Calculated properties

[r2SCAN+rVV10] PtSSe-over-HfS2 heterostructure (Se-Pt-S upward) with a top-layer displacement of 7/12 along the long cell diagonal relative to AbC CaB stacking, lateral sites named A, B, C from below, anions in upper case, cations in lower case, layers strained to a common in-plane lattice, AbC AbC at 1/3 (remark: not checked against measurements): relative stacking energy (AbC AbC taken as zero) = 16.89 meV per unit cell, spacing of the atomic planes bounding the van der Waals gap = 3.217 Å, electrostatic potential difference (vacuum above minus vacuum below) = -703.4 mV
[optB86b-vdW] parallel bilayer of CdI2-type ZnCl2 on HfS2 in AbC CaB stacking, anion positions in capital letters, lowest plane first, strained to remove the lattice mismatch (remark: not checked against measurements): relative stacking energy (AbC AbC taken as zero) = 60.60 meV per unit cell, spacing of the atomic planes bounding the van der Waals gap = 3.557 Å, electrostatic potential difference (vacuum above minus vacuum below) = 104.4 mV
[optB86b-vdW] two-layer PtSSe on PtSe2 heterostructure in the AbC CaB stacking, with S-Pt-Se sequence from the bottom in the top layer, anion positions in capital letters, lowest plane first, strained to remove the lattice mismatch (remark: not checked against measurements; sensitive to the choice of valence shells): relative stacking energy (AbC AbC taken as zero) = 154.74 meV per unit cell, spacing of the atomic planes bounding the van der Waals gap = 3.614 Å
[optB86b-vdW] bilayer of BiTeI (I-Bi-Te from the bottom) on BiTeI (Te-Bi-I from the bottom) in AbC BcA stacking, stacking sequence read from the bottom up, capital letters denote anions (remark: not checked against measurements; sensitive to the choice of valence shells): relative stacking energy (AbC AbC taken as zero) = 3.29 meV per unit cell, spacing of the atomic planes bounding the van der Waals gap = 3.308 Å
[r2SCAN+rVV10] a bilayer of SnSSe (S-Sn-Se from the bottom) on SnSe2 with its upper layer shifted 7/12 of the cell's long diagonal from AbC CaB stacking, sites lettered from the bottom, anions in capitals, strained to a common lattice, AbC AbC is at 1/3 (remark: not checked against measurements): relative stacking energy (AbC AbC taken as zero) = 23.21 meV per unit cell, spacing of the atomic planes bounding the van der Waals gap = 3.221 Å, electrostatic potential difference (vacuum above minus vacuum below) = 268.2 mV
[optB86b-vdW] bilayer of BiTeBr (Br-Bi-Te from the bottom) on BiTeBr (Te-Bi-Br from the bottom) midway between AbC AbC and AbC BcA stacking, stacking sequence read from the bottom up, capital letters denote anions (remark: not checked against measurements; sensitive to the choice of valence shells): relative stacking energy (AbC AbC taken as zero) = 20.55 meV per unit cell, spacing of the atomic planes bounding the van der Waals gap = 3.107 Å
[HSE06-D3(BJ) on r2SCAN+rVV10 geometries] ZrSSe/HfSe2 van der Waals bilayer in AbC BcA stacking, upper ZrSSe layer with S facing HfSe2, Se facing vacuum and Zr in between, anion positions in capital letters, lowest plane first, strained to remove the lattice mismatch (remark: not checked against measurements; sensitive to the layer spacing, which this method didn't relax): relative stacking energy (AbC AbC taken as zero) = 36.48 meV per unit cell